LiMoS2 (P-1); DFT-LDA; calculated largest energy gap near the Fermi level 0.972 eV; calculated energy separation between the highest filled and lowest empty states 0.972 eV
Sc2In2GaN5 (Immm), neutral N vacancy (next to 4 In and 2 Sc), 30-atom cell; r2SCAN meta-GGA; calculated largest energy gap near the Fermi level 1.175 eV; calculated energy separation between the highest filled and lowest empty states 0.000 eV
CuBiSF2 (Cmcm); DD-r²SCANH+SOC; calculated largest energy gap near the Fermi level 2.801 eV; calculated energy separation between the highest filled and lowest empty states 2.801 eV
SmTaO4 (P2/c); PBEsol+U (remark: doubtful); calculated largest energy gap near the Fermi level 2.627 eV [lab value: SmTaO4 (C2/c): optical gap 3.68 eV (diffuse reflectance)]